mBJ predicts that orthorhombic strontium cadmium arsenide (Sr$_2$CdAs$_2$) (Cmc2$_1$, No. 36) has a theoretical excess of the least direct gap over the band gap in mBJ of 0.00 eV.

mBJ predicts that AgGaMo2O8 (C2/c) has a theoretical excess of the least direct gap over the band gap in mBJ of 0.12 eV.